Computed values

Ca2SnSb2 [Immm] was studied in optB86b-vdW, where its atomic volume equals 29.1 Å³/atom.